DFT results

[r2SCAN] strontium hafnium zirconium oxide (Sr₂HfZrO₆) (Fm-3m): nearest neighbours (Hf–O) = 2.06 Å, nearest neighbours (Zr–O) = 2.07 Å, nearest neighbours (Sr–O) = 2.92 Å
[HSE06 + spin-orbit coupling] Cu2InGaTe4 (I-4), electrons: Seebeck coefficient at 600 K (doping 1e+18 per cm³) = -359 μV/K, Seebeck coefficient at 600 K (doping 1e+19 per cm³) = -212 μV/K, Seebeck coefficient at 600 K (doping 1e+20 per cm³) = -143 μV/K
[r2SCAN+rVV10] palladium titanium sulfide (PdTi₂S₆) (P-1), temp. 600 K: lattice thermal conductivity within one 100 nm grain (a) = 6.3 W/(m K), lattice thermal conductivity within one 100 nm grain (b) = 0.97 W/(m K), lattice thermal conductivity within one 100 nm grain (c) = 2.3 W/(m K)
[r2SCAN+rVV10] UO₂F₂ (uranium difluoride dioxide) (R-3m): formation energy = -3.47 eV per atom; vs measured: formation enthalpy -3.4275 eV/atom (single crystal, 298.15 K, solution calorimetry)
[r2SCAN+rVV10] C₂H₅LiS (lithium thioethoxide) (P2₁/c): highest phonon frequency = 3109 cm-1, mean phonon frequency = 1078 cm-1, Debye temperature of the mean phonon frequency = 2069 K, widest phonon gap = 1502 cm-1, zero point energy = 200.6 meV/atom, isochoric specific heat at 298 K = 1.50 J/(g K)
[r2SCAN + spin-orbit coupling] AuSb₂S₂ (P2₁/m), p-type carriers (remark: The undoped crystal's own electrons and holes change the coefficient by 10 μV/K or more up to 10²¹ per cm³ at 300 K, up to 10²¹ at 600 K and up to 10²¹ at 900 K, and the second set's often at heavier doping and lower temperature too. Those values hang on the overlap, and on giving electrons and holes the same relaxation time. r2SCAN can close a real gap. HSE06 gives these bands no gap): Seebeck coefficient at 900 K (doping 1e+18 per cm³) = 6 μV/K, Seebeck coefficient at 900 K (doping 1e+19 per cm³) = 6 μV/K, Seebeck coefficient at 900 K (doping 1e+20 per cm³) = 6 μV/K, Seebeck coefficient at 900 K (doping 1e+21 per cm³) = 6 μV/K
[r2SCAN] Al₂(HPO₃)₃ (aluminium phosphite) (P6₃/m): rms displacement along one axis at 298 K (Al) = 0.085 Å, rms displacement along one axis at 298 K (H) = 0.157 Å, rms displacement along one axis at 298 K (P) = 0.079 Å, rms displacement along one axis at 298 K (O) = 0.102 Å
[HSE06 + spin-orbit coupling] Sr₃SiO (Imma): undoped Seebeck coefficient (a, 300 K) = -20 μV/K, undoped Seebeck coefficient (a, 600 K) = -39 μV/K, undoped Seebeck coefficient (a, 900 K) = -23 μV/K, undoped Seebeck coefficient (b, 300 K) = -212 μV/K, undoped Seebeck coefficient (b, 600 K) = 43 μV/K, undoped Seebeck coefficient (b, 900 K) = 58 μV/K
[HSE06 + spin-orbit coupling] Li3NbO4 (Pmn21), electrons (remark: The electrons are so heavy that they may hop rather than move in bands, which the calculation assumes): Seebeck coefficient at 900 K (doping 1e+18 per cm³) = -851 μV/K, Seebeck coefficient at 900 K (doping 1e+19 per cm³) = -652 μV/K, Seebeck coefficient at 900 K (doping 1e+20 per cm³) = -454 μV/K, Seebeck coefficient at 900 K (doping 1e+21 per cm³) = -257 μV/K
[HSE06] C₆H₄Cl₂N₂NiO (P2/c): electronic permittivity = 3.22, refractive index = 1.79, birefringence = 0.238, reflectance below the gap = 0.081, electronic polarisability = 18.5 Å³ per formula unit
[r2SCAN] Sr2Zn2O2SeS (P3m1): largest shear thickness coupling k2 = 5.1 %, largest clamped film e31f = 0.55 C/m², largest harvesting figure = 3.7 GPa
[r2SCAN] Y₃Sb₅O₁₂ (I-43m): largest shear thickness coupling k2 = 1.0 %, largest clamped film e31f = 0.30 C/m², largest harvesting figure = 0.57 GPa